| formula | space group | case | method | remark | result |
|---|---|---|---|---|---|
| Cs2SnWN4 | I-4, tetragonal | - | r²SCAN+rVV10 | - | atomic volume 20.5 Å3/atom |
| NaAlTe2 | Pna21, orthorhombic | - | r²SCAN+rVV10 | - | shear modulus of elasticity 11 GPa; modulus of elasticity in tension 27 GPa |
| (203) Cs5Ge3 surface | C2, monoclinic | - | r2SCAN | perhaps lowered by a distortion | E_surf 0.10 J/m² |
| ordered InSb0.25P0.75 | I-42m, tetragonal | - | r²SCAN+rVV10 | - | D_calc 5.08 g/cm^3; E_compound − E_competing phases 28 meV per atom; cohesion energy 3.29 eV/atom |
| (11-3) Dy15AsO24 surface | P1, triclinic | - | r2SCAN | - | E_surf 1.04 J/m² |
| (1-10) ScHf6TaGe16 surface | P1, triclinic | - | r2SCAN | on the HfTaGe6 side of (1−10), with the saddle 0.21 eV below the gas | r²SCAN barrier height Eb for dissociative chemisorption of gaseous H2 0 eV |
| (110) V2W surface | I4/mmm, tetragonal | - | r2SCAN | - | E_surf 2.93 J/m² |
| lithium nitridotungstate (Li6WN4) | P42/nmc, tetragonal | (112) surface plane | r2SCAN | - | E_surf 1.11 J/m² |
| NdYBI2Br6 | C2 | - | HSE06 | 4f levels left out | calculated minimum direct band gap 3.41 eV; calculated energy gap including spin-orbit interaction 3.27 eV |
| (10-10) Na3Sc8Zr3S16 surface | P63/mmc, hexagonal | - | r2SCAN | - | E_surf 0.73 J/m² |
| tetragonal barium peroxide | I4/mmm, tetragonal | - | an optimally tuned hybrid (PBE-based, with a spin-orbit correction) | - | calculated Eg^dir − Eg (optimally tuned hybrid) 0.00 eV |
| ordered LiGa0.5Al1.5O2N | Pmc21, orthorhombic | - | G₀W₀@r²SCAN, before the exciton | - | calculated Eg (G0W0, no excitonic correction) 5.66 eV |
| Fe3NiAl4 | P4/mmm, tetragonal | - | r2SCAN | - | shear modulus of elasticity 93 GPa; modulus of elasticity in tension 226 GPa |
| (111) NiZnAs surface | F-43m, cubic | spin-paired calculation | r2SCAN | - | E_surf 0.99 J/m² |
| (101) NaLaTa2O7 surface | P4122, tetragonal | - | r2SCAN | - | E_surf 1.46 J/m² |
| NiSc2S3 | C2/c | - | r2SCAN | - | calculated minimum direct band gap 0.86 eV |